DFT results

| Crystal | Symmetry | Case | Method | Calculated energy band gap [eV] |
|---|---|---|---|---|
| Al$_4$AsSb$_3$ | No. 25 | - | HSE06 | 1.46 |
| BeCd$_2$Te$_3$ | No. 156 | - | GLLB-SC | 1.87 |
| IrCuAl$_2$ | No. 225 | - | HISS | 0.00 |
| BaSO$_3$ | No. 11 | on the lattice of BaSeO3 | HISS | 6.58 |